Relaxed structures from a DFT study of Zn substituting for Cu at the (211) twin boundary in θ-CuAl2

They can include metastable forms and reference structures, such as a clean host or a free molecule. Learned potentials proposed many of the starting structures, and made any amorphous part.

A periodic cell (Al96Cu47Zn), relaxed in r2SCAN with the first 24 atoms held:
144
Lattice="6.8402 -4.8015 0 1.689 9.603 0 0 0 28.1067" pbc="T T T"
Cu 1.464 2.077 0.713
Cu 2.308 6.878 0.713
Al 4.456 -0.753 1.02
Al 5.3 4.048 1.02
Al 5.98 -3.622 1.318
Al 6.825 1.18 1.318
Al 1.536 -0.371 1.495
Al 2.381 4.43 1.495
Al 3.8 1.877 1.702
Al 4.644 6.678 1.702
Cu 6.787 -1.255 1.821
Cu 7.631 3.546 1.821
Cu 1.587 2.341 26.371
Cu 2.431 7.142 26.371
Al 5.429 0.671 26.752
Al 6.273 5.473 26.752
Al 0.71 0.084 27.033
Al 1.554 4.885 27.033
Al 2.979 -1.721 27.088
Al 3.823 3.08 27.088
Al 6.177 -1.979 27.387
Al 7.022 2.823 27.387
Cu 3.087 0.707 27.653
Cu 3.932 5.509 27.653
Cu 5.325 0.292 3.057
Cu 6.169 5.093 3.057
Al 1.454 2.051 3.264
Al 2.298 6.853 3.265
Al 5.311 -2.193 3.709
Al 3.003 -0.576 3.675
Al 6.155 2.609 3.709
Al 3.848 4.225 3.675
Al 7.635 -0.092 4.006
Al 8.479 4.71 4.007
Cu 3.804 1.754 4.239
Cu 4.649 6.556 4.239
Cu 2.293 3.211 5.402
Cu 3.138 8.013 5.403
Al 5.298 0.22 5.612
Al 6.143 5.023 5.612
Al 6.798 -2.436 5.931
Al 7.642 2.366 5.93
Al 2.309 0.745 6.057
Al 3.154 5.546 6.056
Al 4.651 2.903 6.347
Al 3.806 -1.898 6.35
Cu 7.644 -0.11 6.56
Cu 8.487 4.691 6.561
Cu 5.299 -3.44 7.732
Cu 6.145 1.363 7.728
Al 2.294 3.147 7.958
Al 3.138 7.948 7.959
Al 6.13 -1.113 8.347
Al 3.799 0.505 8.287
Al 6.974 3.687 8.348
Al 4.641 5.307 8.286
Al 0.81 1.016 8.687
Al 1.655 5.814 8.69
Cu 3.792 -1.965 8.9
Cu 4.637 2.838 8.895
Cu 2.303 -0.52 10.104
Cu 3.151 4.282 10.104
Al 5.289 -3.483 10.265
Al 6.137 1.318 10.259
Al 0.808 3.417 10.543
Al 1.659 8.214 10.536
Al 3.172 1.81 10.73
Al 4.028 6.606 10.745
Al 4.638 -0.78 11.02
Al 5.481 4.012 11.026
Cu 0.801 0.939 11.238
Cu 1.645 5.723 11.248
Cu 6.116 -2.31 12.302
Cu 6.979 2.484 12.298
Al 2.288 -0.617 12.682
Al 3.12 4.137 12.69
Al 7.824 4.777 12.943
Al 7.005 -0.063 12.993
Al 4.715 1.721 12.985
Al 5.566 6.537 13.032
Al 1.524 1.996 13.324
Al 2.453 6.8 13.277
Cu 4.625 -0.695 13.593
Cu 5.462 4.096 13.606
Zn 7.042 2.642 14.721
Cu 6.237 -2.099 14.753
Al 3.245 0.756 15.062
Al 4.089 5.558 15.079
Al 2.61 8.429 15.342
Al 1.717 3.625 15.377
Al 7.021 5.201 15.545
Al 6.13 0.28 15.595
Al 3.9 -1.873 15.754
Al 4.68 2.92 15.778
Cu 0.916 1.252 15.878
Cu 1.744 6.072 15.886
Cu 2.376 -0.286 17.115
Cu 3.207 4.528 17.123
Al 6.245 -2.059 17.324
Al 7.081 2.762 17.373
Al 5.54 5.38 17.726
Al 4.681 0.587 17.758
Al 2.376 2.201 17.77
Al 3.218 7.008 17.769
Al 0.066 0.092 18.068
Al 0.895 4.894 18.076
Cu 3.889 -1.753 18.297
Cu 4.73 3.057 18.303
Cu 5.403 -3.206 19.462
Cu 6.239 1.595 19.482
Al 2.397 -0.212 19.673
Al 3.237 4.594 19.676
Al 0.901 2.447 19.997
Al 1.743 7.248 20.001
Al 5.385 -0.742 20.122
Al 6.231 4.067 20.118
Al 3.887 1.907 20.42
Al 4.737 6.707 20.415
Cu 0.056 0.122 20.625
Cu 0.896 4.92 20.63
Cu 2.4 3.451 21.796
Cu 3.245 8.252 21.793
Al 5.407 -3.132 22.021
Al 6.252 1.671 22.029
Al 3.903 -0.494 22.36
Al 1.57 1.123 22.411
Al 4.748 4.308 22.358
Al 2.415 5.925 22.411
Al 6.895 -1.001 22.763
Al 7.741 3.804 22.76
Cu 3.908 1.976 22.966
Cu 4.753 6.777 22.963
Cu 5.398 0.536 24.172
Cu 6.244 5.338 24.17
Al 2.411 3.504 24.327
Al 3.256 8.304 24.325
Al 6.895 -3.392 24.608
Al 7.739 1.409 24.608
Al 4.524 -1.792 24.815
Al 5.369 3.01 24.816
Al 3.068 0.803 25.09
Al 3.914 5.606 25.09
Cu 6.905 -0.91 25.313
Cu 7.75 3.892 25.312

A periodic cell (Al96Cu47Zn), relaxed in r2SCAN with the first 24 atoms held:
144
Lattice="6.8402 -4.8015 0 1.689 9.603 0 0 0 28.1067" pbc="T T T"
Cu 1.464 2.077 0.713
Cu 2.308 6.878 0.713
Al 4.456 -0.753 1.02
Al 5.3 4.048 1.02
Al 5.98 -3.622 1.318
Al 6.825 1.18 1.318
Al 1.536 -0.371 1.495
Al 2.381 4.43 1.495
Al 3.8 1.877 1.702
Al 4.644 6.678 1.702
Cu 6.787 -1.255 1.821
Cu 7.631 3.546 1.821
Cu 1.587 2.341 26.371
Cu 2.431 7.142 26.371
Al 5.429 0.671 26.752
Al 6.273 5.473 26.752
Al 0.71 0.084 27.033
Al 1.554 4.885 27.033
Al 2.979 -1.721 27.088
Al 3.823 3.08 27.088
Al 6.177 -1.979 27.387
Al 7.022 2.823 27.387
Cu 3.087 0.707 27.653
Cu 3.932 5.509 27.653
Cu 5.325 0.289 3.057
Cu 6.17 5.09 3.057
Al 1.453 2.047 3.264
Al 2.298 6.849 3.264
Al 5.311 -2.196 3.709
Al 3.003 -0.582 3.675
Al 6.156 2.606 3.709
Al 3.847 4.22 3.675
Al 7.635 -0.097 4.007
Al 8.48 4.705 4.007
Cu 3.804 1.748 4.238
Cu 4.649 6.55 4.238
Cu 2.293 3.203 5.402
Cu 3.138 8.005 5.402
Al 5.298 0.212 5.61
Al 6.143 5.014 5.611
Al 6.797 -2.447 5.93
Al 7.642 2.355 5.93
Al 2.309 0.736 6.056
Al 3.154 5.538 6.055
Al 3.807 -1.908 6.349
Al 4.652 2.894 6.347
Cu 7.642 -0.122 6.56
Cu 8.488 4.68 6.56
Cu 5.301 -3.452 7.729
Cu 6.144 1.348 7.729
Al 2.292 3.13 7.956
Al 3.14 7.934 7.957
Al 3.798 0.488 8.286
Al 6.975 3.676 8.348
Al 4.643 5.293 8.284
Al 6.131 -1.128 8.351
Al 0.81 0.996 8.691
Al 1.655 5.802 8.684
Cu 3.793 -1.98 8.898
Cu 4.637 2.822 8.894
Cu 2.307 -0.539 10.106
Cu 3.15 4.266 10.095
Al 5.297 -3.497 10.265
Al 6.133 1.299 10.261
Al 0.813 3.389 10.541
Al 1.656 8.196 10.54
Al 3.179 1.79 10.736
Al 4.023 6.591 10.742
Al 4.642 -0.812 11.024
Al 5.488 4.001 11.013
Cu 0.802 0.905 11.245
Cu 1.642 5.711 11.231
Cu 6.135 -2.347 12.322
Cu 6.969 2.466 12.3
Al 2.276 -0.672 12.694
Al 3.143 4.163 12.668
Al 6.989 -0.073 12.956
Al 4.737 1.722 12.994
Al 7.857 4.711 12.979
Al 5.578 6.517 13.006
Al 1.589 2.01 13.272
Al 2.366 6.77 13.306
Cu 4.624 -0.717 13.579
Cu 5.463 4.095 13.582
Cu 6.248 -2.056 14.774
Cu 7.08 2.716 14.753
Al 3.296 0.748 15.044
Al 4.084 5.571 15.059
Al 1.77 3.675 15.305
Al 2.579 8.37 15.356
Al 6.176 0.374 15.545
Al 6.941 5.152 15.516
Al 4.738 2.931 15.744
Al 3.898 -1.873 15.752
Zn 0.891 1.265 15.854
Cu 1.752 6.068 15.891
Cu 2.355 -0.251 17.096
Cu 3.22 4.526 17.108
Al 7.083 2.762 17.311
Al 6.207 -1.995 17.357
Al 4.692 0.6 17.724
Al 5.539 5.406 17.735
Al 2.402 2.237 17.808
Al 3.221 7.019 17.771
Al 0.027 0.08 18.111
Al 0.91 4.906 18.071
Cu 3.871 -1.726 18.296
Cu 4.748 3.07 18.291
Cu 5.393 -3.184 19.473
Cu 6.25 1.611 19.464
Al 2.386 -0.19 19.666
Al 3.245 4.601 19.671
Al 0.89 2.461 20.005
Al 1.745 7.263 19.999
Al 5.382 -0.717 20.113
Al 6.23 4.08 20.116
Al 3.896 1.92 20.412
Al 4.729 6.725 20.413
Cu 0.05 0.136 20.639
Cu 0.901 4.936 20.624
Cu 2.403 3.462 21.794
Cu 3.246 8.265 21.797
Al 5.405 -3.117 22.029
Al 6.252 1.68 22.022
Al 3.905 -0.486 22.357
Al 1.571 1.136 22.415
Al 4.75 4.316 22.358
Al 2.416 5.936 22.41
Al 6.898 -0.989 22.76
Al 7.739 3.811 22.764
Cu 3.91 1.983 22.96
Cu 4.752 6.785 22.963
Cu 5.4 0.542 24.17
Cu 6.243 5.344 24.173
Al 2.412 3.507 24.326
Al 3.256 8.309 24.328
Al 6.894 -3.389 24.609
Al 7.739 1.412 24.607
Al 4.525 -1.786 24.814
Al 5.369 3.015 24.814
Al 3.071 0.808 25.089
Al 3.914 5.609 25.09
Cu 6.905 -0.907 25.313
Cu 7.75 3.894 25.313

A periodic cell (Al96Cu47Zn), relaxed in r2SCAN with the first 24 atoms held:
144
Lattice="6.8402 -4.8015 0 1.689 9.603 0 0 0 28.1067" pbc="T T T"
Cu 1.464 2.077 0.713
Cu 2.308 6.878 0.713
Al 4.456 -0.753 1.02
Al 5.3 4.048 1.02
Al 5.98 -3.622 1.318
Al 6.825 1.18 1.318
Al 1.536 -0.371 1.495
Al 2.381 4.43 1.495
Al 3.8 1.877 1.702
Al 4.644 6.678 1.702
Cu 6.787 -1.255 1.821
Cu 7.631 3.546 1.821
Cu 1.587 2.341 26.371
Cu 2.431 7.142 26.371
Al 5.429 0.671 26.752
Al 6.273 5.473 26.752
Al 0.71 0.084 27.033
Al 1.554 4.885 27.033
Al 2.979 -1.721 27.088
Al 3.823 3.08 27.088
Al 6.177 -1.979 27.387
Al 7.022 2.823 27.387
Cu 3.087 0.707 27.653
Cu 3.932 5.509 27.653
Cu 5.321 0.287 3.056
Cu 6.166 5.089 3.057
Al 1.448 2.044 3.262
Al 2.294 6.846 3.263
Al 5.306 -2.197 3.708
Al 2.998 -0.586 3.677
Al 6.149 2.604 3.707
Al 3.843 4.217 3.675
Al 7.629 -0.099 4.006
Al 8.474 4.703 4.009
Cu 3.797 1.744 4.237
Cu 4.642 6.547 4.238
Cu 2.282 3.198 5.398
Cu 3.127 7.999 5.402
Al 5.287 0.203 5.606
Al 6.132 5.011 5.61
Al 6.786 -2.454 5.932
Al 7.631 2.348 5.93
Al 2.293 0.731 6.053
Al 3.141 5.533 6.052
Al 4.639 2.889 6.34
Al 3.793 -1.914 6.352
Cu 7.63 -0.128 6.557
Cu 8.472 4.673 6.562
Cu 5.285 -3.459 7.733
Cu 6.127 1.337 7.724
Al 2.269 3.121 7.949
Al 3.122 7.925 7.957
Al 6.116 -1.136 8.349
Al 3.777 0.473 8.277
Al 6.957 3.665 8.343
Al 4.623 5.289 8.281
Al 0.792 0.989 8.693
Al 1.633 5.799 8.687
Cu 3.776 -1.988 8.905
Cu 4.61 2.81 8.873
Cu 2.281 -0.556 10.107
Cu 3.122 4.264 10.088
Al 5.277 -3.504 10.273
Al 6.115 1.295 10.26
Al 0.783 3.387 10.547
Al 1.625 8.191 10.551
Al 3.126 1.786 10.69
Al 4.01 6.575 10.765
Al 5.472 3.978 10.946
Al 4.625 -0.814 11.029
Cu 0.781 0.9 11.249
Cu 1.618 5.719 11.243
Cu 6.106 -2.361 12.327
Cu 6.932 2.466 12.33
Al 3.035 4.109 12.64
Al 2.273 -0.659 12.691
Al 4.662 1.635 12.895
Al 6.973 -0.091 12.958
Al 7.887 4.716 13.016
Al 5.552 6.569 13.043
Al 1.516 1.966 13.343
Al 2.352 6.774 13.333
Cu 4.619 -0.71 13.609
Zn 5.423 4.057 13.576
Cu 6.265 -2.048 14.778
Cu 7.107 2.802 14.794
Al 3.281 0.783 15.073
Al 4.079 5.604 15.1
Al 1.756 3.663 15.355
Al 2.613 8.455 15.358
Al 6.19 0.413 15.538
Al 7.092 5.226 15.613
Al 3.928 -1.86 15.768
Al 4.754 2.924 15.816
Cu 0.966 1.303 15.893
Cu 1.764 6.098 15.892
Cu 2.406 -0.259 17.118
Cu 3.235 4.548 17.128
Al 6.276 -2.009 17.331
Al 7.115 2.801 17.342
Al 4.728 0.606 17.739
Al 5.554 5.409 17.746
Al 2.412 2.23 17.777
Al 3.25 7.033 17.772
Al 0.101 0.13 18.079
Al 0.923 4.931 18.073
Cu 3.919 -1.723 18.301
Cu 4.756 3.082 18.32
Cu 5.426 -3.177 19.471
Cu 6.269 1.625 19.476
Al 2.421 -0.192 19.677
Al 3.258 4.615 19.683
Al 0.922 2.47 19.999
Al 1.766 7.27 19.998
Al 5.409 -0.712 20.123
Al 6.253 4.092 20.128
Al 3.909 1.928 20.419
Al 4.758 6.732 20.416
Cu 0.076 0.142 20.626
Cu 0.918 4.943 20.629
Cu 2.415 3.469 21.8
Cu 3.262 8.27 21.796
Al 5.423 -3.115 22.027
Al 6.267 1.687 22.03
Al 3.918 -0.481 22.36
Al 1.583 1.141 22.414
Al 4.761 4.322 22.361
Al 2.428 5.943 22.414
Al 6.908 -0.983 22.761
Al 7.755 3.82 22.761
Cu 3.92 1.989 22.965
Cu 4.766 6.791 22.965
Cu 5.406 0.546 24.173
Cu 6.252 5.348 24.172
Al 2.419 3.511 24.331
Al 3.263 8.312 24.33
Al 6.901 -3.387 24.607
Al 7.744 1.415 24.607
Al 4.53 -1.782 24.819
Al 5.374 3.019 24.819
Al 3.075 0.812 25.089
Al 3.92 5.614 25.089
Cu 6.909 -0.906 25.313
Cu 7.754 3.896 25.313

A periodic cell (Al96Cu47Zn), relaxed in r2SCAN with the first 24 atoms held:
144
Lattice="6.8402 -4.8015 0 1.689 9.603 0 0 0 28.1067" pbc="T T T"
Cu 1.464 2.077 0.713
Cu 2.308 6.878 0.713
Al 4.456 -0.753 1.02
Al 5.3 4.048 1.02
Al 5.98 -3.622 1.318
Al 6.825 1.18 1.318
Al 1.536 -0.371 1.495
Al 2.381 4.43 1.495
Al 3.8 1.877 1.702
Al 4.644 6.678 1.702
Cu 6.787 -1.255 1.821
Cu 7.631 3.546 1.821
Cu 1.587 2.341 26.371
Cu 2.431 7.142 26.371
Al 5.429 0.671 26.752
Al 6.273 5.473 26.752
Al 0.71 0.084 27.033
Al 1.554 4.885 27.033
Al 2.979 -1.721 27.088
Al 3.823 3.08 27.088
Al 6.177 -1.979 27.387
Al 7.022 2.823 27.387
Cu 3.087 0.707 27.653
Cu 3.932 5.509 27.653
Cu 5.323 0.292 3.057
Cu 6.168 5.094 3.057
Al 1.452 2.051 3.265
Al 2.297 6.853 3.265
Al 5.309 -2.193 3.709
Al 3.001 -0.576 3.677
Al 6.152 2.609 3.708
Al 3.846 4.226 3.677
Al 7.633 -0.092 4.006
Al 8.477 4.709 4.007
Cu 3.801 1.755 4.238
Cu 4.647 6.556 4.239
Cu 2.289 3.211 5.404
Cu 3.135 8.013 5.404
Al 5.293 0.22 5.608
Al 6.14 5.023 5.611
Al 6.794 -2.436 5.933
Al 7.639 2.367 5.93
Al 2.305 0.745 6.056
Al 3.15 5.546 6.056
Al 3.802 -1.899 6.349
Al 4.644 2.908 6.346
Cu 7.638 -0.108 6.56
Cu 8.482 4.69 6.563
Cu 5.295 -3.441 7.733
Cu 6.135 1.366 7.718
Al 2.281 3.151 7.961
Al 3.138 7.947 7.957
Al 6.123 -1.114 8.346
Al 3.79 0.506 8.284
Al 4.629 5.312 8.289
Al 6.962 3.688 8.353
Al 0.807 1.013 8.692
Al 1.64 5.827 8.699
Cu 3.789 -1.964 8.9
Cu 4.625 2.844 8.898
Cu 2.31 -0.517 10.108
Cu 3.118 4.29 10.103
Al 6.105 1.294 10.229
Al 5.291 -3.483 10.266
Al 0.791 3.417 10.549
Al 1.671 8.237 10.523
Al 3.164 1.814 10.732
Al 4.009 6.615 10.75
Al 4.636 -0.792 11.035
Al 5.441 4.057 10.998
Cu 0.798 0.925 11.253
Cu 1.618 5.745 11.274
Cu 6.112 -2.331 12.313
Zn 6.943 2.474 12.357
Al 2.285 -0.642 12.692
Al 3.12 4.151 12.684
Al 7.039 -0.145 13.029
Al 4.622 1.71 13.04
Al 7.876 4.8 13.04
Al 5.562 6.524 13.024
Al 1.543 1.996 13.333
Al 2.457 6.781 13.345
Cu 4.625 -0.703 13.605
Cu 5.46 4.088 13.591
Cu 6.222 -2.108 14.77
Cu 7.101 2.749 14.793
Al 3.242 0.747 15.099
Al 4.109 5.544 15.093
Al 1.701 3.617 15.404
Al 2.57 8.425 15.388
Al 6.16 0.377 15.546
Al 7.001 5.17 15.586
Al 3.898 -1.878 15.764
Al 4.75 2.919 15.76
Cu 0.913 1.254 15.887
Cu 1.764 6.055 15.872
Cu 2.374 -0.289 17.128
Cu 3.219 4.509 17.119
Al 6.244 -2.046 17.326
Al 7.096 2.754 17.335
Al 4.704 0.577 17.736
Al 2.388 2.193 17.779
Al 5.533 5.382 17.756
Al 3.23 6.995 17.771
Al 0.065 0.094 18.081
Al 0.908 4.894 18.07
Cu 3.897 -1.749 18.303
Cu 4.741 3.049 18.302
Cu 5.408 -3.204 19.472
Cu 6.253 1.596 19.468
Al 2.402 -0.212 19.679
Al 3.244 4.586 19.673
Al 0.905 2.446 19.999
Al 1.751 7.248 19.996
Al 5.394 -0.738 20.12
Al 6.238 4.061 20.122
Al 3.897 1.905 20.417
Al 4.74 6.705 20.416
Cu 0.059 0.119 20.63
Cu 0.905 4.92 20.626
Cu 2.405 3.45 21.796
Cu 3.249 8.25 21.795
Al 5.412 -3.13 22.025
Al 6.256 1.669 22.023
Al 3.908 -0.494 22.359
Al 1.575 1.123 22.413
Al 4.752 4.307 22.36
Al 2.418 5.924 22.412
Al 6.9 -0.999 22.761
Al 7.743 3.802 22.762
Cu 3.912 1.976 22.964
Cu 4.757 6.777 22.963
Cu 5.401 0.537 24.171
Cu 6.245 5.338 24.172
Al 2.415 3.503 24.327
Al 3.259 8.305 24.326
Al 6.897 -3.392 24.608
Al 7.74 1.409 24.608
Al 4.525 -1.791 24.817
Al 5.37 3.01 24.817
Al 3.071 0.804 25.09
Al 3.915 5.606 25.09
Cu 6.906 -0.91 25.312
Cu 7.751 3.892 25.312

A periodic cell (Al96Cu47Zn), relaxed in r2SCAN with the first 24 atoms held:
144
Lattice="6.8402 -4.8015 0 1.689 9.603 0 0 0 28.1067" pbc="T T T"
Cu 1.464 2.077 0.713
Cu 2.308 6.878 0.713
Al 4.456 -0.753 1.02
Al 5.3 4.048 1.02
Al 5.98 -3.622 1.318
Al 6.825 1.18 1.318
Al 1.536 -0.371 1.495
Al 2.381 4.43 1.495
Al 3.8 1.877 1.702
Al 4.644 6.678 1.702
Cu 6.787 -1.255 1.821
Cu 7.631 3.546 1.821
Cu 1.587 2.341 26.371
Cu 2.431 7.142 26.371
Al 5.429 0.671 26.752
Al 6.273 5.473 26.752
Al 0.71 0.084 27.033
Al 1.554 4.885 27.033
Al 2.979 -1.721 27.088
Al 3.823 3.08 27.088
Al 6.177 -1.979 27.387
Al 7.022 2.823 27.387
Cu 3.087 0.707 27.653
Cu 3.932 5.509 27.653
Cu 5.324 0.29 3.057
Cu 6.167 5.093 3.055
Al 1.453 2.05 3.265
Al 2.297 6.85 3.263
Al 5.31 -2.194 3.709
Al 3.002 -0.578 3.675
Al 6.152 2.608 3.707
Al 3.847 4.225 3.676
Al 7.633 -0.094 4.009
Al 8.477 4.708 4.002
Cu 3.802 1.753 4.239
Cu 4.647 6.556 4.238
Cu 2.292 3.21 5.403
Cu 3.133 8.008 5.4
Al 5.298 0.219 5.612
Al 6.136 5.023 5.608
Al 6.794 -2.436 5.929
Al 7.638 2.36 5.928
Al 2.306 0.741 6.049
Al 3.155 5.544 6.057
Al 3.798 -1.894 6.348
Al 4.651 2.903 6.347
Cu 8.475 4.684 6.548
Cu 7.643 -0.112 6.564
Cu 5.289 -3.437 7.727
Cu 6.144 1.361 7.73
Al 2.304 3.152 7.963
Al 3.127 7.948 7.962
Al 6.113 -1.112 8.342
Al 3.786 0.514 8.289
Al 6.973 3.693 8.348
Al 4.633 5.313 8.295
Al 0.807 1.023 8.623
Al 1.655 5.809 8.696
Cu 3.775 -1.95 8.896
Cu 4.647 2.843 8.896
Cu 2.293 -0.513 10.122
Cu 3.154 4.278 10.117
Al 5.228 -3.472 10.251
Al 6.14 1.315 10.272
Al 0.799 3.47 10.526
Al 1.634 8.151 10.537
Al 3.246 1.822 10.755
Al 4.025 6.612 10.771
Al 4.639 -0.787 11.037
Al 5.487 4.006 11.043
Zn 0.799 0.931 11.232
Cu 1.653 5.723 11.272
Cu 6.142 -2.339 12.308
Cu 6.963 2.469 12.331
Al 2.309 -0.699 12.743
Al 3.117 4.135 12.705
Al 7.013 -0.084 12.995
Al 7.837 4.701 13.041
Al 5.597 6.517 13.035
Al 4.732 1.723 13.053
Al 2.367 6.789 13.35
Al 1.553 1.99 13.392
Cu 4.638 -0.705 13.609
Cu 5.45 4.098 13.611
Cu 6.239 -2.095 14.769
Cu 7.074 2.729 14.785
Al 3.263 0.747 15.097
Al 4.088 5.563 15.082
Al 1.703 3.639 15.413
Al 2.561 8.429 15.395
Al 6.163 0.375 15.555
Al 7.005 5.176 15.582
Al 3.901 -1.88 15.762
Al 4.739 2.933 15.769
Cu 0.922 1.261 15.895
Cu 1.758 6.07 15.89
Cu 2.377 -0.285 17.128
Cu 3.221 4.523 17.127
Al 6.246 -2.043 17.328
Al 7.089 2.763 17.334
Al 4.702 0.585 17.741
Al 2.39 2.201 17.782
Al 5.537 5.388 17.752
Al 3.232 7.003 17.779
Al 0.066 0.098 18.08
Al 0.907 4.9 18.077
Cu 3.899 -1.744 18.304
Cu 4.739 3.057 18.307
Cu 5.409 -3.199 19.473
Cu 6.253 1.602 19.471
Al 2.403 -0.209 19.68
Al 3.245 4.595 19.679
Al 0.905 2.451 20.002
Al 1.75 7.253 20.001
Al 5.393 -0.732 20.123
Al 6.239 4.068 20.124
Al 3.896 1.91 20.418
Al 4.742 6.712 20.419
Cu 0.06 0.125 20.63
Cu 0.904 4.926 20.63
Cu 2.405 3.454 21.798
Cu 3.25 8.255 21.798
Al 5.412 -3.127 22.027
Al 6.256 1.675 22.026
Al 3.907 -0.491 22.361
Al 1.574 1.127 22.414
Al 4.752 4.311 22.361
Al 2.418 5.929 22.414
Al 6.899 -0.995 22.762
Al 7.744 3.806 22.763
Cu 3.912 1.979 22.965
Cu 4.757 6.781 22.965
Cu 5.401 0.539 24.172
Cu 6.245 5.34 24.172
Al 2.414 3.505 24.328
Al 3.259 8.307 24.328
Al 6.896 -3.391 24.608
Al 7.74 1.411 24.608
Al 4.526 -1.789 24.818
Al 5.371 3.012 24.818
Al 3.071 0.805 25.09
Al 3.915 5.607 25.09
Cu 6.906 -0.909 25.313
Cu 7.751 3.893 25.313

A periodic cell (Al96Cu47Zn), relaxed in r2SCAN with the first 24 atoms held:
144
Lattice="6.8402 -4.8015 0 1.689 9.603 0 0 0 28.1067" pbc="T T T"
Cu 1.464 2.077 0.713
Cu 2.308 6.878 0.713
Al 4.456 -0.753 1.02
Al 5.3 4.048 1.02
Al 5.98 -3.622 1.318
Al 6.825 1.18 1.318
Al 1.536 -0.371 1.495
Al 2.381 4.43 1.495
Al 3.8 1.877 1.702
Al 4.644 6.678 1.702
Cu 6.787 -1.255 1.821
Cu 7.631 3.546 1.821
Cu 1.587 2.341 26.371
Cu 2.431 7.142 26.371
Al 5.429 0.671 26.752
Al 6.273 5.473 26.752
Al 0.71 0.084 27.033
Al 1.554 4.885 27.033
Al 2.979 -1.721 27.088
Al 3.823 3.08 27.088
Al 6.177 -1.979 27.387
Al 7.022 2.823 27.387
Cu 3.087 0.707 27.653
Cu 3.932 5.509 27.653
Cu 5.324 0.289 3.057
Cu 6.168 5.091 3.056
Al 1.452 2.046 3.263
Al 2.296 6.848 3.263
Al 5.309 -2.196 3.707
Al 3.001 -0.582 3.675
Al 6.153 2.606 3.707
Al 3.846 4.219 3.675
Al 7.634 -0.097 4.006
Al 8.478 4.704 4.006
Cu 3.802 1.748 4.237
Cu 4.646 6.549 4.237
Cu 2.29 3.202 5.4
Cu 3.135 8.003 5.4
Al 5.295 0.21 5.609
Al 6.139 5.011 5.608
Al 6.794 -2.449 5.928
Al 7.638 2.353 5.928
Al 2.305 0.735 6.053
Al 3.15 5.537 6.055
Al 3.803 -1.909 6.346
Al 4.647 2.893 6.346
Cu 7.638 -0.123 6.558
Cu 8.482 4.677 6.558
Cu 5.295 -3.456 7.725
Cu 6.139 1.347 7.726
Al 2.288 3.128 7.954
Al 3.132 7.928 7.953
Al 6.124 -1.13 8.344
Al 3.793 0.487 8.282
Al 6.968 3.672 8.346
Al 4.636 5.288 8.284
Al 0.805 0.994 8.685
Al 1.648 5.796 8.687
Cu 3.787 -1.983 8.89
Cu 4.63 2.82 8.892
Cu 2.299 -0.543 10.094
Cu 3.141 4.261 10.1
Al 5.284 -3.506 10.256
Al 6.128 1.299 10.258
Al 0.805 3.387 10.532
Al 1.649 8.186 10.537
Al 3.165 1.786 10.732
Al 4.013 6.588 10.737
Al 4.631 -0.81 11.014
Al 5.474 3.992 11.016
Cu 0.794 0.899 11.235
Cu 1.638 5.708 11.24
Cu 6.122 -2.346 12.296
Cu 6.957 2.455 12.307
Al 2.271 -0.684 12.677
Al 3.108 4.126 12.681
Al 6.975 -0.088 12.942
Al 4.714 1.712 12.989
Al 7.838 4.713 12.959
Al 5.584 6.518 12.984
Al 1.525 1.961 13.307
Al 2.358 6.776 13.319
Cu 4.609 -0.71 13.579
Cu 5.46 4.086 13.576
Cu 6.229 -2.074 14.748
Cu 7.111 2.743 14.757
Al 4.101 5.567 15.006
Al 3.253 0.764 15.051
Al 1.702 3.634 15.31
Al 2.586 8.437 15.351
Al 6.179 0.381 15.524
Al 7.014 5.183 15.524
Al 3.895 -1.876 15.74
Al 4.781 2.902 15.72
Cu 0.924 1.277 15.858
Cu 1.774 6.071 15.893
Cu 2.39 -0.266 17.095
Zn 3.219 4.545 17.136
Al 6.25 -2.036 17.3
Al 7.099 2.783 17.319
Al 4.712 0.61 17.716
Al 5.608 5.424 17.734
Al 2.367 2.167 17.772
Al 3.231 7.083 17.79
Al 0.072 0.116 18.062
Al 7.681 0.115 18.092
Cu 3.908 -1.725 18.288
Cu 4.734 3.087 18.284
Cu 5.426 -3.173 19.471
Cu 6.242 1.635 19.473
Al 2.407 -0.195 19.668
Al 3.255 4.621 19.742
Al 0.911 2.471 20
Al 1.742 7.269 20.004
Al 5.392 -0.708 20.113
Al 6.233 4.096 20.12
Al 3.89 1.929 20.409
Al 4.758 6.739 20.412
Cu 0.064 0.139 20.626
Cu 0.901 4.945 20.631
Cu 2.398 3.461 21.808
Cu 3.255 8.268 21.793
Al 5.417 -3.116 22.028
Al 6.251 1.689 22.027
Al 3.913 -0.483 22.358
Al 1.575 1.135 22.415
Al 4.753 4.317 22.365
Al 2.419 5.943 22.416
Al 6.897 -0.984 22.764
Al 7.747 3.815 22.76
Cu 3.911 1.984 22.966
Cu 4.759 6.789 22.963
Cu 5.402 0.545 24.173
Cu 6.246 5.345 24.171
Al 2.415 3.509 24.333
Al 3.258 8.309 24.327
Al 6.895 -3.388 24.61
Al 7.74 1.413 24.608
Al 4.527 -1.784 24.817
Al 5.371 3.016 24.817
Al 3.072 0.808 25.091
Al 3.917 5.612 25.089
Cu 6.906 -0.907 25.315
Cu 7.751 3.894 25.313
